Cd₂SnSiP₄ in I4̄ (at 600 K) was studied in r²SCAN, where its 50% thermal conductivity accumulation frequency at 100 nm grain size equals 47 cm^-1 and its 90% thermal conductivity accumulation frequency at 100 nm grain size equals 97 cm^-1. Zr₃Pt₄Sb₄ in I4̄2m (at 300 K) was studied in r²SCAN, where its 50% thermal conductivity accumulation frequency at 100 nm grain size equals 56 cm^-1 and its 90% thermal conductivity accumulation frequency at 100 nm grain size equals 137 cm^-1. Within r²SCAN+rVV10, MgZrCl6 in P-31c (at 300 K) is found to have a 50% thermal conductivity accumulation frequency at 100 nm grain size of 45 cm^-1 and a 90% thermal conductivity accumulation frequency at 100 nm grain size of 88 cm^-1. MgCdSi₂P₄ in I4̄ (at 600 K) was studied in r²SCAN, where its 50% thermal conductivity accumulation frequency at 100 nm grain size equals 68 cm^-1 and its 90% thermal conductivity accumulation frequency at 100 nm grain size equals 219 cm^-1. DyNiSb in F4̄3m (at 600 K) was studied in r²SCAN, where its 50% thermal conductivity accumulation frequency at 100 nm grain size equals 80 cm^-1 and its 90% thermal conductivity accumulation frequency at 100 nm grain size equals 145 cm^-1. Within r²SCAN, Ca₃MgSn₂ in Ibam (at 600 K) is found to have a 50% thermal conductivity accumulation frequency at 100 nm grain size of 49 cm^-1 and a 90% thermal conductivity accumulation frequency at 100 nm grain size of 197 cm^-1. Within r²SCAN+rVV10, SrBr2 in P4/n (at 300 K) is found to have a 50% thermal conductivity accumulation frequency at 100 nm grain size of 28 cm^-1 and a 90% thermal conductivity accumulation frequency at 100 nm grain size of 120 cm^-1. MgSnP2 in I-42d (at 600 K) was studied in r²SCAN, where its 50% thermal conductivity accumulation frequency at 100 nm grain size equals 61 cm^-1 and its 90% thermal conductivity accumulation frequency at 100 nm grain size equals 155 cm^-1. Sr₂GaSiP in P2₁/m (at 600 K) was studied in r²SCAN+rVV10, where its 50% thermal conductivity accumulation frequency at 100 nm grain size equals 59 cm^-1 and its 90% thermal conductivity accumulation frequency at 100 nm grain size equals 121 cm^-1. Within r²SCAN, scheelite ThGeO₄ (at 300 K) is found to have a 50% thermal conductivity accumulation frequency at 100 nm grain size of 77 cm^-1 and a 90% thermal conductivity accumulation frequency at 100 nm grain size of 313 cm^-1. Within r²SCAN+rVV10, NaSrAs in P-62m (at 600 K) is found to have a 50% thermal conductivity accumulation frequency at 100 nm grain size of 60 cm^-1 and a 90% thermal conductivity accumulation frequency at 100 nm grain size of 119 cm^-1. Within r²SCAN, PtGeTe in P2₁3 (at 300 K) is found to have a 50% thermal conductivity accumulation frequency at 100 nm grain size of 68 cm^-1 and a 90% thermal conductivity accumulation frequency at 100 nm grain size of 118 cm^-1. Within r²SCAN, MgCO₃ in P321 (at 300 K) is found to have a 50% thermal conductivity accumulation frequency at 100 nm grain size of 138 cm^-1 and a 90% thermal conductivity accumulation frequency at 100 nm grain size of 252 cm^-1. MgGa₂GeN₄ in I4̄2m (at 300 K) was studied in r²SCAN, where its 50% thermal conductivity accumulation frequency at 100 nm grain size equals 133 cm^-1 and its 90% thermal conductivity accumulation frequency at 100 nm grain size equals 241 cm^-1. Within r²SCAN+rVV10, TlAgUSe3 in Cmcm (at 300 K) is found to have a 50% thermal conductivity accumulation frequency at 100 nm grain size of 55 cm^-1 and a 90% thermal conductivity accumulation frequency at 100 nm grain size of 121 cm^-1. B6O in Cmcm (at 600 K) was studied in r²SCAN, where its 50% thermal conductivity accumulation frequency at 100 nm grain size equals 255 cm^-1 and its 90% thermal conductivity accumulation frequency at 100 nm grain size equals 573 cm^-1. Within r²SCAN, SrCuCrS₃ in P2₁/m (at 300 K) is found to have a 50% thermal conductivity accumulation frequency at 100 nm grain size of 58 cm^-1 and a 90% thermal conductivity accumulation frequency at 100 nm grain size of 194 cm^-1. Within r²SCAN, olivine-type Ca₂SiS₄ (at 300 K) is found to have a 50% thermal conductivity accumulation frequency at 100 nm grain size of 68 cm^-1 and a 90% thermal conductivity accumulation frequency at 100 nm grain size of 168 cm^-1. Within r²SCAN+U, Sr2CoRuO6 in C2/m (at 300 K) is found to have a 50% thermal conductivity accumulation frequency at 100 nm grain size of 116 cm^-1 and a 90% thermal conductivity accumulation frequency at 100 nm grain size of 294 cm^-1. GdPS in Pnma (at 300 K) was studied in r²SCAN, where its 50% thermal conductivity accumulation frequency at 100 nm grain size equals 77 cm^-1 and its 90% thermal conductivity accumulation frequency at 100 nm grain size equals 179 cm^-1. Within r²SCAN+rVV10, BiAl₂Se₄ in P4/nnc (at 300 K) is found to have a 50% thermal conductivity accumulation frequency at 100 nm grain size of 43 cm^-1 and a 90% thermal conductivity accumulation frequency at 100 nm grain size of 168 cm^-1. Within r²SCAN+rVV10, GeAsTe in Pnna (at 300 K) is found to have a 50% thermal conductivity accumulation frequency at 100 nm grain size of 36 cm^-1 and a 90% thermal conductivity accumulation frequency at 100 nm grain size of 101 cm^-1. alpha-Zn₃(BO₃)(PO₄) (at 600 K) was studied in r²SCAN, where its 50% thermal conductivity accumulation frequency at 100 nm grain size equals 59 cm^-1 and its 90% thermal conductivity accumulation frequency at 100 nm grain size equals 282 cm^-1. Within r²SCAN, LiSr3Be3(BO3)3F4 in R3m (at 600 K) is found to have a 50% thermal conductivity accumulation frequency at 100 nm grain size of 69 cm^-1 and a 90% thermal conductivity accumulation frequency at 100 nm grain size of 544 cm^-1. VFe₄AlSi₂ in R3̄m (at 300 K) was studied in r²SCAN, where its 50% thermal conductivity accumulation frequency at 100 nm grain size equals 212 cm^-1 and its 90% thermal conductivity accumulation frequency at 100 nm grain size equals 314 cm^-1. Within r²SCAN+rVV10, Cu₂Al₂Te₃Se in C2 (at 600 K) is found to have a 50% thermal conductivity accumulation frequency at 100 nm grain size of 43 cm^-1 and a 90% thermal conductivity accumulation frequency at 100 nm grain size of 96 cm^-1. Within r²SCAN+U, BaMnO₂Br in Cmcm (at 600 K) is found to have a 50% thermal conductivity accumulation frequency at 100 nm grain size of 108 cm^-1 and a 90% thermal conductivity accumulation frequency at 100 nm grain size of 499 cm^-1. Within r²SCAN+rVV10, BaSnS₃ in Pnma (at 600 K) is found to have a 50% thermal conductivity accumulation frequency at 100 nm grain size of 49 cm^-1 and a 90% thermal conductivity accumulation frequency at 100 nm grain size of 116 cm^-1. Na₃BiO₄ in P2/c (at 300 K) was studied in r²SCAN, where its 50% thermal conductivity accumulation frequency at 100 nm grain size equals 64 cm^-1 and its 90% thermal conductivity accumulation frequency at 100 nm grain size equals 323 cm^-1. Within r²SCAN+rVV10, SrLaAgS₃ in P2₁/m (at 300 K) is found to have a 50% thermal conductivity accumulation frequency at 100 nm grain size of 55 cm^-1 and a 90% thermal conductivity accumulation frequency at 100 nm grain size of 141 cm^-1. Rb3FeO3 in C2/m (at 300 K) was studied in r²SCAN+U, where its 50% thermal conductivity accumulation frequency at 100 nm grain size equals 42 cm^-1 and its 90% thermal conductivity accumulation frequency at 100 nm grain size equals 293 cm^-1. CuBS₂ in P2₁ (at 300 K) was studied in r²SCAN, where its 50% thermal conductivity accumulation frequency at 100 nm grain size equals 59 cm^-1 and its 90% thermal conductivity accumulation frequency at 100 nm grain size equals 204 cm^-1.